We ran HSE06 on Sr substituting for Ca in CaYCuSTe2 [Cmcm] (1 in 6) (remark: doubtful: it includes the strain energy of another functional's geometry) and found that its energy of substitution is -0.40 eV.
When a silicon-on-oxygen substitution in ilmenite-type lithium metaniobate [R-3] (site fraction 1/24) is calculated with HSE06, the energy of substitution is 7.12 eV.
We ran r2SCAN on an arsenic-on-sulfur substitution (site 3 of 3) in Cd6S5Se [Pmmm] (site fraction 1/20) and found that its energy of substitution is 2.40 eV.
We ran LDA on Li substituting for Pd (next to 11 Ag and 1 Pd) in Pd3Ag13 [Amm2] (1 in 6) (remark: doubtful: it includes the strain energy of another functional's geometry) and found that its energy of substitution is -0.37 eV.
When a platinum-on-palladium substitution in Cs2H2Pd [Pnnm] (site fraction 1/6) is calculated with LDA (remark: doubtful: it includes the strain energy of another functional's geometry), the energy of substitution is -0.25 eV.
When a lutetium-on-lanthanum substitution in Cu2La2O5 [Pbam] (site fraction 1/8) is calculated with r2SCAN, the energy of substitution is 0.46 eV.
We ran SOGGA on a tin-on-magnesium substitution (next to 1 Mg, 3 Ru and 12 Zn) in Mg3RuZn8 [P3m1] (site fraction 1/9) and found that its energy of substitution is 0.76 eV.
When an antimony-on-nickel substitution in ClHNiO [Cm] (site fraction 1/9) is calculated with HSE06 (remark: doubtful: it includes the strain energy of another functional's geometry), the energy of substitution is 3.60 eV.
We ran WC on a mercury-on-gallium substitution in Al3As3GaP [Pmm2] (site fraction 1/4) (remark: doubtful: it includes the strain energy of another functional's geometry) and found that its energy of substitution is 1.56 eV.
When an indium-on-germanium substitution (site 1 of 3) in CGeSiSn [Cm] (site fraction 1/6) is calculated with MACE-MPA-0 (machine-learned potential), the energy of substitution is 0.61 eV.
When Li substituting for Zn in Mg5ZnGa2 [P63/mmc] (1 in 6) is calculated with MACE-MPA-0 (machine-learned potential), the energy of substitution is 0.06 eV.
When a hafnium-on-niobium substitution (site 1 of 2) in monoclinic C5Nb6 (site fraction 1/18) is calculated with r²SCAN+SOC (remark: doubtful: it includes the strain energy of another functional's geometry), the energy of substitution is -0.85 eV.
When Se substituting for S in Ca2SCl2 [R-3m] (1 in 7) is calculated with SevenNet-0 (machine-learned potential) (remark: doubtful: it includes the strain energy of another functional's geometry), the energy of substitution is 0.30 eV.
When an arsenic-on-germanium substitution (site 3 of 3) in Co6Ge6Zr [Immm] (site fraction 1/12) is calculated with r²SCAN+SOC (remark: doubtful: it includes the strain energy of another functional's geometry), the energy of substitution is 0.06 eV.
When a sulfur-on-oxygen substitution in GaLa3O [R-3m] (site fraction 1/7) is calculated with HSE06, the energy of substitution is 2.81 eV.
When a bismuth-on-phosphorus substitution in silver orthothiophosphate [Pmn2_1] (site fraction 1/4) is calculated with HSE06 (remark: doubtful: it includes the strain energy of another functional's geometry), the energy of substitution is 1.92 eV.